Simulation summary

NaCaIrH6 (space group F-43m) / r²SCAN / hydrogenic donor binding energy 147.96 meV / effective donor Bohr radius aD 6.3 angstrom / total (electronic + ionic) dielectric constant ε0 for screening of a point charge 8.2